DFT results

| compound | space group | system | theory | result |
|---|---|---|---|---|
| TaWC2 | P-6m2, No. 187 | - | G₀W₀@r2SCAN | hot-electron lifetime at 2 eV (G0W0) 9.2 fs; G₀W₀ IMFP for 2 eV electrons 5.3 nm; G₀W₀ IMFP for 5 eV electrons 1.5 nm; hot-hole lifetime at 2 eV (G0W0) 6.9 fs; hole λ_inel (2 eV, G₀W₀) 2.4 nm |
| Cu3Ge | P63/mmc | - | G₀W₀@r2SCAN | hot-electron lifetime at 2 eV (G0W0) 16.6 fs; G₀W₀ IMFP for 2 eV electrons 15.0 nm; G₀W₀ IMFP for 5 eV electrons 3.7 nm; hot-hole lifetime at 2 eV (G0W0) 17.8 fs; hole λ_inel (2 eV, G₀W₀) 4.7 nm |
| ZnGa3Al4 | P4/mmm | - | G₀W₀@r2SCAN | hot-electron lifetime at 2 eV (G0W0) 13.7 fs; G₀W₀ IMFP for 2 eV electrons 22.5 nm; G₀W₀ IMFP for 5 eV electrons 4.5 nm; hot-hole lifetime at 2 eV (G0W0) 12.2 fs; hole λ_inel (2 eV, G₀W₀) 17.9 nm |
| HfTa3N4 | P-6m2, No. 187 | start: r²SCAN | G₀W₀@r2SCAN | hot-electron lifetime at 2 eV (G0W0) 11.2 fs; G₀W₀ IMFP for 2 eV electrons 5.0 nm; hot-hole lifetime at 2 eV (G0W0) 1.7 fs; hole λ_inel (2 eV, G₀W₀) 0.8 nm; G₀W₀ IMFP for 5 eV electrons 1.0 nm |
| Ag3Sn | P63/mmc, No. 194 | start: r²SCAN | G₀W₀@r2SCAN | hot-electron lifetime at 2 eV (G0W0) 16.9 fs; G₀W₀ IMFP for 2 eV electrons 17.4 nm; hot-hole lifetime at 2 eV (G0W0) 10.1 fs; hole λ_inel (2 eV, G₀W₀) 7.5 nm; G₀W₀ IMFP for 5 eV electrons 3.5 nm |
| Sc2NSe | P63/mmc, No. 194 | - | G₀W₀@r2SCAN | hot-electron lifetime at 2 eV (G0W0) 4.0 fs; G₀W₀ IMFP for 2 eV electrons 1.4 nm; G₀W₀ IMFP for 5 eV electrons 0.3 nm; hot-hole lifetime at 2 eV (G0W0) 14.3 fs; hole λ_inel (2 eV, G₀W₀) 7.0 nm |
| PtAu4 | I4/m, No. 87 | - | G₀W₀@r2SCAN | hot-electron lifetime at 2 eV (G0W0) 12.9 fs; G₀W₀ IMFP for 2 eV electrons 18.3 nm; G₀W₀ IMFP for 5 eV electrons 4.2 nm; hot-hole lifetime at 2 eV (G0W0) 5.9 fs; hole λ_inel (2 eV, G₀W₀) 1.4 nm |
| Fe2Pd | P4/mmm | start: r²SCAN | G₀W₀@r2SCAN | hot-electron lifetime at 2 eV (G0W0) 2.6 fs; G₀W₀ IMFP for 2 eV electrons 0.9 nm; hot-hole lifetime at 2 eV (G0W0) 6.9 fs; hole λ_inel (2 eV, G₀W₀) 1.4 nm; G₀W₀ IMFP for 5 eV electrons 1.0 nm; λ_maj/λ_min for electrons at 2 eV (G0W0) 33.8 |
| Ni4AlSi3 | R3, No. 146 | start: r²SCAN | G₀W₀@r2SCAN | hot-electron lifetime at 2 eV (G0W0) 9.1 fs; G₀W₀ IMFP for 2 eV electrons 6.2 nm; hot-hole lifetime at 2 eV (G0W0) 11.0 fs; hole λ_inel (2 eV, G₀W₀) 1.3 nm; G₀W₀ IMFP for 5 eV electrons 2.2 nm |
| tetragonal GeP | I4mm, No. 107 | - | G₀W₀@r2SCAN | hot-electron lifetime at 2 eV (G0W0) 19.8 fs; G₀W₀ IMFP for 2 eV electrons 16.4 nm; G₀W₀ IMFP for 5 eV electrons 3.6 nm; hot-hole lifetime at 2 eV (G0W0) 14.9 fs; hole λ_inel (2 eV, G₀W₀) 12.9 nm |
| ScAu3 | I4/mmm, No. 139 | - | G₀W₀@r2SCAN | hot-electron lifetime at 2 eV (G0W0) 5.1 fs; G₀W₀ IMFP for 2 eV electrons 1.2 nm; G₀W₀ IMFP for 5 eV electrons 0.6 nm; hot-hole lifetime at 2 eV (G0W0) 9.2 fs; hole λ_inel (2 eV, G₀W₀) 5.7 nm |
| Au2SnSb | P4/mmm | - | G₀W₀@r2SCAN | hot-electron lifetime at 2 eV (G0W0) 9.1 fs; G₀W₀ IMFP for 2 eV electrons 12.4 nm; G₀W₀ IMFP for 5 eV electrons 3.3 nm; hot-hole lifetime at 2 eV (G0W0) 8.5 fs; hole λ_inel (2 eV, G₀W₀) 9.4 nm |